Computed values

* SnSiO4 [P21]: PBE (remark: doubtful) direction-averaged hole mass m$_{h}$ (harmonic mean) 4.828 m_e